We ran r2SCAN on a Ga atom (bonded to 5 O; 2.59 Å from the defect) at two interstitial H from a split H2 (charge 0; as one H on metal and a hydroxyl; the metals nearest to either H are Zn at 1.6 Å, Ga at 2.4 Å, Zn at 2.5 Å, Ga at 2.6 Å and Zn at 2.7 Å) in a-InGaZnO₄ (low density, 5.53 g/cc) (remark: not checked against measurements; a learned potential made the glass; with the core hole its sign may differ) and found that its ΔEB(Ga 1s, initial state) with respect to the pristine-film Ga average is 0.14 eV and its Ga 1s BE shift (initial state only, same atom, defective minus pristine) is 0.33 eV.
We ran r2SCAN ΔSCF on r2SCAN+rVV10 geometries on an F atom (bonded to Si of the surface; F-surface Si 1.62 Å) of reacted XeF2 (split into Xe (with no bond to the surface) and 2 × F (on Si)) on bare Si0.5Ge0.5(100), with buckled dimers (p(2×2)) (coverage 0.82 per nm²) (remark: not checked against measurements; one random arrangement of the alloy; other products may be lower) and found that its chemical shift ΔEb of the fluorine 1s binding energy relative to fluorine bonded to xenon in XeF₂ vapour is -1.28 eV, its initial-state term of ΔEB(F 1s) relative to F attached to Xe in XeF₂ gas is 0.07 eV and its screening contribution to the F 1s binding energy shift with respect to F bound to Xe in gaseous XeF₂ is -1.35 eV.
We ran PBEsol (partly with r2SCAN force constants) + T-matrix on an Y atom occupying a Si lattice site in 3C-silicon carbide [F4̄3m, no. 216] (charge state -1) (remark: not checked against measurements; the defect's scattering is probably a little low; a charged defect's resonance can depend on the cell's size; from a small supercell, whose images affect the defect strongly) and found that its lowest resonance frequency of phonon scattering from scattering phase shifts, sharp and broad resonances alike is 4.0 THz.
We ran r2SCAN on a Ga atom occupying a Zr lattice site neighboring a N atom occupying an O lattice site in baddeleyite (zirconia) (charge +4, at a 3-fold site of O, C1 symmetry, local vibrational mode: the highest of 3, mainly a stretch of O-N) (remark: its lab check passed, but had no case like this; the structure may be metastable in r2SCAN) and found that its harmonic vibrational wavenumber is 1455 1/cm, its ν̃_harm (¹⁴N → ¹⁵N at the defect's N) is 1428 1/cm and its harmonic vibrational frequency with ¹⁸O substituted for ¹⁶O at an O site 1.23 Å from the defect N atom is 1421 1/cm.
We ran rev-vdW-DF2 on CH₃O adsorbate on Al/Cu-terminated η2-CuAl(001) slab (axes b < c < a) and found that its sum of net atomic Bader charges over the adsorbate is -0.93 e, its work-function difference between the surface with and without the adsorbate, one adsorbate per 1.23 nm² is -0.29 eV and its highest unscaled harmonic adsorbate frequency ω_max is 3008 1/cm.
When Nb on Cd's site in zinc-blende CdTe [F-43m] is calculated with r2SCAN+rVV10 with HSE06 band edges (remark: spin-orbit coupling matters here, and is left out; less sure for a partly filled d or f shell; a charge may not be stable), the (+/2+) thermodynamic transition level above the valence band edge is 0.17 eV and the (+/2+) thermodynamic transition level below the conduction band edge is 1.41 eV.
When an O atom (neighbours Ga at 1.88 Å (which has 5 O), Ga at 1.97 Å (5 O), In at 2.14 Å (6 O), In at 2.26 Å (6 O)) in amorphous In-Ga-Zn oxide (In:Ga:Zn = 2:3:1) (defect-free, quenched sample 3, 1 eV broadening, energy scale calibrated to ZnO's measured peak) is calculated with r2SCAN with half a core hole (remark: not checked against measurements; a learned potential made the glass), the absolute height of the 1st of 4 peaks in the oxygen K-edge absorption spectrum is 1.01 Mb, the O K-edge absorption cross section at the 2nd of 4 peaks is 1.06 Mb, the O K-edge absorption cross section at the 3rd of 4 peaks is 0.80 Mb and the photoabsorption cross-section σ at O K-edge peak 4 of 4 is 0.55 Mb.
When SiH₄ adsorbed on silicon-terminated NbSi₂(101̄2) after deposition of 13.7 at./nm² of silicon (A = 1.53 nm²) is calculated with rev-vdW-DF2 (remark: the layer has a lower arrangement that the search missed), the sum of net atomic Bader charges over the adsorbate is -0.03 e, the work function shift upon adsorption is -0.04 eV and the highest unscaled harmonic adsorbate frequency ω_max is 2174 1/cm.